* Sb₂AsS₂ (C2/m), Mo dopant on a Sb site (MoSb) (3-fold site), 1 in 12: vdW-DF-cx (remark: doubtful: it includes the strain energy of another functional's geometry) ΔE_sub 1.6 eV
* RbSn2Br5 (Fmmm), Na substituting for Rb, 1 in 4: HSE06 ΔE_sub 1.0 eV
* In₃GaN₄ (P-4m2), B dopant on a Ga site (BGa), 1 in 8: LDA (remark: doubtful: it includes the strain energy of another functional's geometry) ΔE_sub 1.0 eV
* chalcopyrite CdGeAs₂, Pt dopant on a Ge site (PtGe), 1 in 8: MACE-MPA-0 (machine-learned potential) ΔE_sub 0.3 eV
* IrN₂ (P2₁/c), S dopant on a N site (SN) (site 1 of 2), 1 in 32: r2SCAN ΔE_sub 0.6 eV
* BLaS₃ (C2/m, #12), Zn at the B position, site fraction 1/8: LDA (remark: doubtful: it includes the strain energy of another functional's geometry) ΔE_sub 1.1 eV
* YSc₂In₃N₆ (Pmmm), O dopant on a N site (ON) (next to 2 In and 4 Sc), 1 in 12: r2SCAN ΔE_sub -2.5 eV
* CuInTe₂ (I-42d), Si dopant on an In site (SiIn), 1 in 8: LDA (remark: doubtful: it includes the strain energy of another functional's geometry) ΔE_sub 1.5 eV
* Ca₂Zn₄AlGe₃ (P-4m2), Cd dopant on a Zn site (CdZn) (site 3 of 3), 1 in 16: LDA (remark: doubtful: it includes the strain energy of another functional's geometry) ΔE_sub 0.5 eV
* LaScGa₆ (P4/mmm), Zn dopant on a Ga site (ZnGa) (next to 8 Ga, 2 La and 2 Sc), 1 in 24: HSE06 ΔE_sub 0.3 eV
* LiNbO3-type MgTiO3 (R3c), Bi substituting for Ti, 1 in 8: PBEsol ΔE_sub 7.3 eV
* HfCrCo (Amm2), Fe dopant on a Co site (FeCo) (next to 2 Co, 4 Cr and 6 Hf), 1 in 12: r2SCAN+rVV10 (remark: doubtful: it includes the strain energy of another functional's geometry) ΔE_sub 0.4 eV
* Cu₂SiSe₃ (Imm2), As dopant on a Se site (AsSe) (next to 3 Cu and 1 Si), 1 in 15: r2SCAN ΔE_sub 1.0 eV
* kesterite BeCu₂SnSe₄, Pb dopant on a Sn site (PbSn), 1 in 4: PBEsol ΔE_sub 0.6 eV
* benitoite-type BaSi₄O₉, Be dopant on a Si site (BeSi) (4-fold site), 1 in 8: PBEsol ΔE_sub 5.3 eV
* GeSe₂ (I-42d), Sc dopant on a Ge site (ScGe), 1 in 10: PBEsol ΔE_sub -1.6 eV
* Fe3C-type Pt₃Si, Sb dopant on a Si site (SbSi), 1 in 8: HSE06 ΔE_sub 1.9 eV
* Ga₆AlP₂As₅ (Cm), Ge dopant on a Ga site (GeGa) (site 6 of 6), 1 in 12: HSE06 (remark: doubtful) ΔE_sub 1.9 eV
* Ta₂VO₆ (P4₂/mnm), Ag dopant on a Ta site (Ag_Ta), 1 in 8: r2SCAN (remark: not the ground state; doubtful: the run may have ended in a false, metastable or unconverged electronic or spin state) ΔE_sub 5.9 eV
* LaV₂Si₂C (P4/mmm), Al dopant on a Si site (Al_Si), 1 in 8: LDA (remark: doubtful: it includes the strain energy of another functional's geometry) ΔE_sub 0.7 eV
* SnSi3CGe3 (R3m), In substituting for Sn, 1 in 4: r2SCAN+SOC (remark: doubtful: it includes the strain energy of another functional's geometry) ΔE_sub -0.1 eV
* BaLa₂SnO₆ (P2₁/c), Pb dopant on a Sn site (PbSn), 1 in 4: HSE06 ΔE_sub 2.8 eV
* D0c Pt₃Al, Sb dopant on an Al site (SbAl), 1 in 8: PBEsol (remark: doubtful) ΔE_sub 1.9 eV
* 4Hb-TaSe2 (P63/mmc), Ge substituting for Se (site 1 of 2), 1 in 24: HSE06 (remark: doubtful: it includes the strain energy of another functional's geometry) ΔE_sub 2.3 eV
* triclinic Rb$_2$Sb$_2$SSe$_3$ (P1), potassium-on-rubidium substitution (next to 1 S and 5 Se), 1 in 8: r2SCAN ΔE_sub 0.0 eV
* D022 NbPd₃ (I4/mmm), Al dopant on a Pd site (AlPd) (site 2 of 2), 1 in 27: HSE06 ΔE_sub -0.1 eV
* antiperovskite Sr3SnO (Pm-3m), Si substituting for Sn, 1 in 7: r2SCAN ΔE_sub 1.2 eV
* TaMo₄S₆Se₄ (Cm), Bi dopant on a Se site (BiSe) (site 2 of 4), 1 in 8: PET-OMat-S (machine-learned potential) (remark: doubtful: it includes the strain energy of another functional's geometry) ΔE_sub 1.6 eV
* InGa2Al2P5 (I-4m2), Sn substituting for Ga, 1 in 6: optB88-vdW (remark: doubtful: it includes the strain energy of another functional's geometry) ΔE_sub 1.7 eV
* GeSi₁₂C (R3m), P dopant on a Ge site (PGe), 1 in 4: PBEsol ΔE_sub -0.1 eV
* BaPt₂As₂ (I4/mmm), P dopant on an As site (PAs), 1 in 10: r2SCAN ΔE_sub -0.2 eV
* rock-salt MgSe (Fm-3m), Bi substituting for Mg, 1 in 16: SOGGA ΔE_sub 3.5 eV